DFT results

compound	space group	method	result	expt.
Hf3NiSe6	P63cm	r2SCAN+rVV10	calculated density 7.94 g/cm³; formation energy with respect to competing phases 41 meV atom⁻¹; crystal binding energy relative to isolated atoms 5.47 eV per atom	-
Mn2O6Pt	P42/mnm	r2SCAN+U	calculated density 7.57 g/cm³; formation energy with respect to competing phases 6 meV atom⁻¹	-
CaSi2	P63/mmc	r2SCAN	calculated density 2.54 g/cm³; crystal binding energy relative to isolated atoms 4.16 eV per atom; electronic DOS g(E_F) 0.314 per eV per atom	CaSi2 (R-3m): density 2.5 g/cm³ (298 K)
CsTeO2F	Cm	r2SCAN+rVV10	calculated density 5.09 g/cm³; formation energy with respect to competing phases 61 meV atom⁻¹; crystal binding energy relative to isolated atoms 3.78 eV per atom	-